{"compound": "SnGe", "space_group": "Fmmm, No. 69", "method": "DFT (PBE)", "E_f [eV atom⁻¹]": 0.15}
{"compound": "Al₄GaP₅(11-20) slab", "space_group": "R3m, No. 160", "system": "film 5.8 angstroms in thickness", "method": "SCAN", "E_vac − E_VBM [eV]": 5.80}
{"compound": "MoW₃Se₇Te", "space_group": "Cm, No. 8", "system": "neutral vacancy on the selenium sublattice (site 5 of 7), supercell size: 24 atoms", "method": "r2SCAN0", "theoretical largest gap near E_F [eV]": 1.721, "theoretical gap between the highest occupied and lowest unoccupied levels [eV]": 1.721}
{"compound": "Nb2SeS3Br4", "space_group": "Cm", "system": "sheet, 2 layers", "method": "r2SCAN+D3(BJ)", "CBM effective mass [m₀]": 0.96}
{"compound": "zinc-blende SiGe", "method": "PET-OMAD-S (machine-learned potential)", "compression modulus [GPa]": 77}
{"compound": "PdNiSi2", "space_group": "Pmc21", "system": "(010) surface, 11.9 Å film", "method": "DFT (PBE)", "electronic DOS in a window of about ±0.2 eV centered on the Fermi energy [states/eV per atom]": 0.469}
{"compound": "Al₂NiCo(001) slab", "space_group": "Cmcm, No. 63", "system": "film 6.1 angstroms in thickness", "method": "EAM (force field)", "γ_surf [J/m^2]": 2.56}
{"compound": "TiZrSr₂O₆", "space_group": "I4/m, No. 87", "method": "DFT-LDA", "theoretical band-gap energy [eV]": 2.71}
{"compound": "MoTiN₂(10-10) slab", "space_group": "P-3m1, No. 164", "system": "film 9.8 angstroms in thickness", "method": "DFT (PBEsol)", "γ_surf [J/m^2]": 2.23}
{"compound": "defect chalcopyrite Al₂CdTe₄", "method": "DFT (PBE)", "theoretical largest gap near E_F [eV]": 1.645, "theoretical gap between the highest occupied and lowest unoccupied levels [eV]": 1.645}
{"compound": "B3 AlAs(110) slab", "system": "film 14.2 angstroms in thickness", "method": "PET-OMat-S (machine-learned potential)", "γ_surf [J/m^2]": 0.71}
{"compound": "Si-I(111) slab", "system": "9.4 Å thick hydrogen-passivated film", "measured": "bulk Si (crystalline silicon, Fd-3m): smallest direct gap = 3.35 eV (E0' transition)", "method": "PBE0@PBE", "theoretical minimum direct band gap [eV]": 3.218}
{"compound": "NbTa₂Si₆", "space_group": "C222, No. 21", "method": "DFT (PBEsol)", "mean atomic volume [Å³/atom]": 14.3}
{"compound": "AlInAsSb", "space_group": "R3m, No. 160", "system": "neutral vacancy on the aluminum sublattice, 28-atom supercell, referenced to the pure elements", "method": "DFT (r2SCAN)", "remark": "doubtful: it includes the strain energy of another functional's geometry", "E_f [eV]": 0.90}
{"compound": "Mg2Si", "space_group": "Fm-3m", "system": "(110) surface, 11.2 Å film", "method": "DFT (PBE)", "γ_surf [J/m^2]": 0.82}
{"compound": "Zr4CN3", "space_group": "Pm-3m", "method": "WC", "remark": "doubtful", "electronic DOS in a window of about ±0.4 eV centered on the Fermi energy [states/eV per atom]": 0.294}
{"compound": "BiCu₂SbS₄", "space_group": "Pmn2₁, No. 31", "method": "DFT (PBE)", "remark": "doubtful: it includes the strain energy of another functional's geometry", "E_f [eV atom⁻¹]": -0.25}
{"compound": "Al₃Ta", "system": "(100) film, thickness of about 8 Å, with substitution of the outermost Al by Ni", "method": "DFT (PBEsol)", "electron work function [eV]": 4.11}
{"compound": "TaNbAsP", "space_group": "Imm2", "system": "(010) surface, 10.2 Å film", "method": "DFT (PBE)", "electron work function [eV]": 4.67}
{"compound": "Zn₅CdO₆", "space_group": "P3m1, No. 156", "system": "silver incorporated on the zinc sublattice (site 2 of 5), 1/20 substitution", "method": "DFT (PBEsol)", "ΔE_sub [eV]": 3.80}
{"compound": "C49 HfSi₂(001) slab", "system": "film 7.3 angstroms in thickness", "method": "DFT (PBE)", "electronic DOS in a window of about ±0.2 eV centered on the Fermi energy [states/eV per atom]": 0.353}
{"compound": "Ga₂InN₃", "space_group": "Cmc2₁, No. 36", "method": "DFT (PBEsol)", "mean atomic volume [Å³/atom]": 12.6}
{"compound": "ZrBe₅", "space_group": "P6/mmm, No. 191", "measured": "a = 4.564, c = 3.485 Å (CaCu5 type), density = 3.598 g/cm³ (X-ray density)", "method": "DFT (PBE)", "cell length a [Å]": 4.563, "lattice parameter c [Å]": 3.456, "theoretical density [g/cm^3]": 3.632, "⟨d_NN⟩ [Å]": 2.250, "average distance between Zr and its 18 nearest neighbours [Å]": 2.786}
{"compound": "InGaSSe", "space_group": "R3m", "method": "PET-OMAD-S+D3(BJ) (machine-learned potential)", "min. optical phonon freq. at Γ (imag. as negative) [cm^-1]": 20.37}
{"compound": "LiNaCO₃", "space_group": "C2/m, No. 12", "method": "DFT (PBEsol)", "highest zone-center phonon frequency of the computed cell [cm^-1]": 1457}
{"compound": "Bi₃SbTe₆", "system": "sheet", "method": "DFT (PBE)", "E_vac − E_VBM [eV]": 5.18}
{"compound": "beta-brass (ZnCu)", "space_group": "Pm-3m, No. 221", "measured": "formation enthalpy = -24.1 kJ/mol (ordered)", "method": "DFT-LDA", "remark": "doubtful: it includes the strain energy of another functional's geometry", "E_f [eV atom⁻¹]": -0.06}
{"compound": "CaSr₇", "space_group": "Fm-3m, No. 225", "method": "MACE-MPA-0 (machine-learned potential)", "mixing energy relative to Sr and Ca in the Fm-3m structure [meV/atom]": 8.592, "VRH Poisson's ratio": 0.279, "v_L (polycrystal) [km/s]": 2.985, "S-wave velocity of the polycrystalline material [km/s]": 1.652, "θ_D from the mean sound velocity [K]": 145.5}
{"compound": "NiCoB₂", "space_group": "C2/m, No. 12", "system": "manganese incorporated on the nickel sublattice, 1/6 substitution", "method": "DFT (PBEsol)", "remark": "doubtful: the average over energy may be far from the value at the Fermi level itself, and can even change the other way", "electronic DOS in a window of about ±0.4 eV centered on the Fermi energy [states/eV per atom]": 0.443}
{"compound": "Cu₃Mn₉CN₂", "space_group": "P-3m1, No. 164", "method": "DFT (PBEsol)", "remark": "doubtful", "net spin moment [Bohr magnetons per atom]": 1.23}
{"compound": "ZrHfCo₄Si₄", "space_group": "Cmmm, No. 65", "method": "DFT (r2SCAN)", "electronic DOS in a window of about ±0.4 eV centered on the Fermi energy [states/eV per atom]": 0.476}
{"compound": "SnSi₃Ge₄", "space_group": "Cm, No. 8", "system": "aluminum incorporated on the silicon sublattice (site 1 of 3), 1/12 substitution", "method": "DFT-LDA", "remark": "doubtful: it includes the strain energy of another functional's geometry", "ΔE_sub [eV]": 0.22}